Computed values

crystal	symmetry	functional	formation enthalpy [eV/atom]
LaPtAl$_{4}$	#63	r2SCAN	-0.79
KYBeF$_{6}$	#11	r2SCAN	-3.89